Calculated properties

| formula | case | functional | remark | segregation energy E_seg referenced to the lowest-energy site in bulk CoSi2 (negative = favorable) [eV] |
|---|---|---|---|---|
| interstitial C at the asymmetric 61.9° grain boundary (1 -5 5)/(-7 -1 1) (Σ17) in fluorite CoSi2 | site ranked 97 of 107 from the most stable by a learned potential, 0.99 solute atoms per nm² | RPBE | not checked against measurements | 0.93 |